Computed values

[rev-vdW-DF2] adsorbed BH on the (111) surface of iridium, periodic surface cell of 1.03 square nanometres: Φ at 9.7 adsorbates per nm² = 5.77 eV, adsorbate Bader charge, averaged over the adlayer, at 9.7 adsorbates/nm² = 0.35 e, Φ at 11.6 adsorbates per nm² = 5.71 eV, adsorbate Bader charge, averaged over the adlayer, at 11.6 adsorbates/nm² = 0.36 e, Φ at 13.6 adsorbates per nm² = 5.69 eV, adsorbate Bader charge, averaged over the adlayer, at 13.6 adsorbates/nm² = 0.36 e
[DFT-PBEsol] Pt (space group Fm-3m), free-standing 1.48 nm diameter [100] nanowire, 45 atoms per repeat (remark: this method missed its lab check on elements' work functions): WF = 5.37 eV
[rev-vdW-DF2] adlayer of Cp on Al-terminated θ-CuAl2(001), periodic surface cell of 1.46 square nanometres: Φ at 0.7 adsorbates per nm² = 3.90 eV, adsorbate Bader charge, averaged over the adlayer, at 0.7 adsorbates/nm² = -0.69 e, Φ at 1.4 adsorbates per nm² = 3.95 eV, adsorbate Bader charge, averaged over the adlayer, at 1.4 adsorbates/nm² = -1.25 e, Φ at 2.1 adsorbates per nm² = 4.05 eV, adsorbate Bader charge, averaged over the adlayer, at 2.1 adsorbates/nm² = -1.46 e
[r²SCAN+rVV10] pseudomorphic Mo on Ti(0001), 2 monolayers (remark: the slab's magnetism may be an artefact): work function (WF) = 4.42 eV, shortest interfacial bond length to substrate Ti = 2.65 Å, absolute value of the Hirshfeld-projected spin moment per atom, top layer = 0.00 μB, surface-layer d-band centre with respect to the Fermi level = -0.13 eV
[rev-vdW-DF2] CH3O adsorbed on Al-terminated γ-TiAl(110), periodic surface cell of 1.37 square nanometres (remark: the surface itself rearranges; at best metastable in rev-vdW-DF2; may be far too high, as forms that rebuild the surface were set aside): Φ at 11.7 adsorbates per nm² = 2.47 eV, Φ at 13.1 adsorbates per nm² = 2.58 eV, adsorbate Bader charge, averaged over the adlayer, at 13.1 adsorbates/nm² = -0.88 e
[PBEsol on rescaled r²SCAN geometries] titanium nitride (space group Fm-3m, #225), free-standing 0.37 nm thick (111) film, 3-atomic-layer slab with two Ti-terminated surfaces (remark: this method missed its lab check on elements' work functions): WF = 4.61 eV
[RPBE on rescaled r²SCAN geometries] Al (space group Fm-3m), free-standing 0.71 nm thick (110) film, 5 atomic layers (remark: this method missed its lab check on elements' work functions): WF = 3.94 eV
[RPBE//r²SCAN+rVV10] initially unpassivated molybdenum (100) surface with chlorine adsorbed to an areal density of 2.5 atoms/nm², in-plane supercell area: 0.79 nm2 (remark: r2SCAN+rVV10 missed its lab check on level shifts; r2SCAN+rVV10's magnetism here may be an artefact): φ = 4.41 eV, work function change upon surface modification = 0.51 eV
[rev-vdW-DF2] an adlayer of SiH on Si-terminated Mo5Si3(110), 1.01 nm² cell: Φ at 9.9 adsorbates per nm² = 4.23 eV, adsorbate Bader charge, averaged over the adlayer, at 9.9 adsorbates/nm² = 0.00 e, Φ at 10.9 adsorbates per nm² = 4.39 eV, adsorbate Bader charge, averaged over the adlayer, at 10.9 adsorbates/nm² = 0.00 e, Φ at 11.9 adsorbates per nm² = 4.54 eV, adsorbate Bader charge, averaged over the adlayer, at 11.9 adsorbates/nm² = 0.01 e
[DFT-r2SCAN] NiAl (space group Pm-3m), free-standing 0.86 nm diameter [110] nanowire, 20 atoms per repeat, as Al10Ni10 (remark: this method missed its lab check on elements' work functions): WF = 4.38 eV
[rev-vdW-DF2] adlayer of atomic Ru on Ru/Si-terminated CsCl-type RuSi(110), periodic surface cell of 0.97 square nanometres (remark: the program warned about an electronic state): Φ at 16.5 adsorbates per nm² = 5.37 eV, adsorbate Bader charge, averaged over the adlayer, at 16.5 adsorbates/nm² = -0.17 e
[RPBE on rescaled r²SCAN geometries] rhodium (space group Fm-3m, #225), free-standing 1.21 nm thick (110) film, 9-atomic-layer-thick film (remark: this method missed its lab check on elements' work functions): WF = 4.34 eV
[r²SCAN+rVV10] Cu(111) (clean surface), full inhibitor layer of thiophene (bound by thiophene → C4H3S* + ½ H2), grafting density 4.7 molecules/nm², 1.48 nm² simulation cell (remark: the full layer is unfavourable at 200 °C and 100 Pa): E_vac − EF = 3.19 eV
[rev-vdW-DF2] CH3 on HfN(100) with mixed Hf/N termination, periodic surface cell of 1.03 square nanometres: Φ at 5.8 adsorbates per nm² = 4.72 eV, adsorbate Bader charge, averaged over the adlayer, at 5.8 adsorbates/nm² = -0.56 e, Φ at 7.8 adsorbates per nm² = 4.98 eV, adsorbate Bader charge, averaged over the adlayer, at 7.8 adsorbates/nm² = -0.54 e, Φ at 8.8 adsorbates per nm² = 4.87 eV, adsorbate Bader charge, averaged over the adlayer, at 8.8 adsorbates/nm² = -0.54 e
[RPBE on rescaled r²SCAN geometries] titanium monosilicide (space group Pnma, #62), free-standing 0.65 nm thick (100) film, atomic layers: 8, termination: Ti on Si (both surfaces), as-cut outer layer spacing: 0.86 Å (remark: this method missed its lab check on elements' work functions): WF = 2.88 eV
[DFT-r2SCAN] molybdenum phosphide (space group P-6m2, #187), free-standing 0.81 nm diameter [10-10] nanowire, 20 atoms/cell, cell formula Mo10P10 (remark: this method missed its lab check on elements' work functions; partly reconstructed from the ideal cut; counted from a Fermi level inside its gap): WF = 4.58 eV